First-principles data

Formula	Symmetry	System	Functional	Remark	Result
ordered Sr0.75Ca0.25SnO3	Pm	mobile holes (h⁺)	HSE06 with spin–orbit coupling	-	thermopower S with 1e+18 carriers/cm³ at room temperature 680 μV/K; thermopower S with 1e+19 carriers/cm³ at room temperature 482 μV/K; thermopower S with 1e+20 carriers/cm³ at room temperature 290 μV/K; thermopower S with 1e+21 carriers/cm³ at room temperature 125 μV/K
Zn2GeSe4	I-4	-	DFT-r2SCAN	signs depend on the cell's orientation	r63 (electronic contribution) -4.02 pm/V; r41 (electronic contribution) -3.97 pm/V; r51 (electronic contribution) 0.71 pm/V; r13 (electronic contribution) 0.72 pm/V
AuAlS2 (gold aluminum sulfide)	R-3m	-	DFT-r2SCAN	-	effective LO phonon energy ħω_LO 51 meV
InAgSeS	I2_12_12_1	-	HSE06 with spin–orbit coupling	-	n_i at 900 K 1.4e+16 per cm³